Simulation summary

[r2SCAN+U] orthorhombic CrO4V(112), a half layer of O termination above a half layer of O and O: surface energy = 1.08 J/m2
[r2SCAN] La4Ga2O9 (space group P21/c): formation energy = -3.22 eV/atom
[r2SCAN+U] (VxCr1−x)2WO6 (x = 0.25) (space group P42/mnm, No. 136), chemically disordered alloy: mean sizes of spin moments in atomic spheres (Cr) = 2.41 μB, mean sizes of spin moments in atomic spheres (V) = 1.49 μB
[r2SCAN+rVV10] MoSe6Ta2 (space group C2/m, No. 12): formation energy = -0.83 eV/atom
[HSE06] Ba3GaS4Br (space group Pnma), (011) surface, ending in Br over Ba, from the bulk band edges: ionization potential = 4.96 eV
[r2SCAN+rVV10] C2H2AgClN2S2(010) (space group P212121, No. 19), H termination above S, N and C: outer atoms move out from slab middle (H) = 0.12 Å
[HSE06] AgAlF6Mg(10-12) (space group P-31c, No. 163), 3 F termination above F, from the bulk band edges: ionization potential = 8.18 eV
[r2SCAN+rVV10] BiTe (space group P-3m1, No. 164), Bi_Te–Te_Bi double antisite, charge: 0: energy to exchange two nearby atoms = 0.11 eV